| Compound | Functional | Remark | Result |
|---|---|---|---|
| film of Cu₃Au(110) on BaMg₂P₂(0001) | r2SCAN+rVV10 | this method failed a lab check: work of separation | work of separation 2.04 J/m² |
| film of CuAl₂(211) on CoPt(001) | r2SCAN+rVV10 | - | work of separation 4.13 J/m²; shortest distance across 2.43 Å; contact potential -0.974 eV |
| film of MnTiO₃(101̄4) on InP(110) | r2SCAN+rVV10 | - | work of separation 0.704 J/m²; shortest distance across 2.15 Å; interface dipole -0.108 eV |
| film of Nb₂₁S₈(110) on SrH₂(001) | r2SCAN+rVV10 | this method failed a lab check: work of separation | work of separation 1.60 J/m² |
| film of rhombohedral Al₂O₃(0001) on SnO₂(100) | r2SCAN+rVV10 | - | work of separation 0.776 J/m²; shortest distance across 1.87 Å; interface dipole -0.319 eV |
| film of AgGaS₂(101) on AlInP₂(100) [zincblende (110)] | r2SCAN+rVV10 | - | work of separation 0.870 J/m²; shortest distance across 2.15 Å; interface dipole 0.314 eV |
| film of hexagonal MoS₂(0001) on La₂O₂Te(103) | r2SCAN+rVV10 | - | work of separation 0.455 J/m²; shortest distance across 3.01 Å; interface dipole 0.560 eV |
| film of SrBiO₃(011) on 4H SiC(101̄0) | r2SCAN+rVV10 | - | work of separation 3.18 J/m²; shortest distance across 1.36 Å; interface dipole -1.58 eV |